Computed values

* Ta₃Nb electrode on a-SiO₂: r2SCAN meta-GGA (remark: a learned potential made the glass) WF_eff 4.018 eV, Φm,vac (separated metal slab) 3.829 eV, unrelaxed Wad 2.724 J/m²
* crystalline IrW on amorphous HfSiO4: r2SCAN meta-GGA (remark: a learned potential made the glass; this method failed its lab check) WF_eff 4.777 eV
* crystalline Zr3ScC4 on amorphous Al2O3: r2SCAN meta-GGA (remark: a learned potential made the glass; this method failed its lab check) WF_eff 3.651 eV
* crystalline Zr₃HfC₄ electrode on a-ZrO₂, interfacial oxygen 2 nm⁻²: r2SCAN meta-GGA (remark: a learned potential made the glass; this method failed its lab check) WF_eff 3.684 eV
* crystalline W₃NbC₄ electrode on a-HfO₂, interfacial oxygen 4.5 nm⁻²: r2SCAN meta-GGA (remark: a learned potential made the glass; this method failed its lab check) WF_eff 4.303 eV
* AlHf electrode on a-SiO₂: r2SCAN meta-GGA (remark: a learned potential made the glass) WF_eff 3.932 eV, Φm,vac (separated metal slab) 3.861 eV
* crystalline NbSc electrode on a-Al₂O₃, interfacial oxygen 4.5 nm⁻²: r2SCAN meta-GGA (remark: a learned potential made the glass; this method failed its lab check) WF_eff 3.481 eV
* ReTi on amorphous HfO2: r2SCAN meta-GGA (remark: a learned potential made the glass; this method failed a lab check: effective work function on HfO₂) WF_eff 3.668 eV